Task: estimate the optB88-vdW//rev-vdW-DF2 result for the reaction MoO2(acac)2(g) + 3 H2O(g) → Mo(s) + 1/2 C2H4(g) + 9 HCHO(g) (acac: acetylacetonate) (remark: this method missed its lab check, putting depositions too far uphill).
Answer: electronic reaction energy 11.89 eV, reaction free energy with each gas at 1 bar (200 °C) 6.76 eV, reaction free energy with each gas at 1 bar (300 °C) 5.86 eV and reaction free energy with each gas at 1 bar (400 °C) 4.97 eV

Q: What does optB88-vdW//rev-vdW-DF2 give for Ru(PF3)5 (g) + 15 H2 (g) = Ru (s) + 5 PH3 (g) + 15 HF (g) (remark: this method missed its lab check, putting depositions too far uphill)?
A: The electronic reaction energy is 10.01 eV, the reaction free energy with each gas at 1 bar (200 °C) is 6.57 eV, the reaction free energy with each gas at 1 bar (300 °C) is 5.65 eV and the reaction free energy with each gas at 1 bar (400 °C) is 4.77 eV.